Computed values

| formula | space group | theory | min. optical phonon freq. at Γ (imag. as negative) [1/cm] |
|---|---|---|---|
| Ca2ZnO3 | Immm | BEEF-vdW | -156.0 |